Calculated properties

[BLYP] CdMg₂ZnS₄ in P3m1, P3m1 atomic arrangement with 10% mixed pairs (remark: doubtful: it includes the strain energy of another functional's geometry): ΔE relative to the P3m1 ordered structure (20% unlike pairs) = 0.755 meV atom⁻¹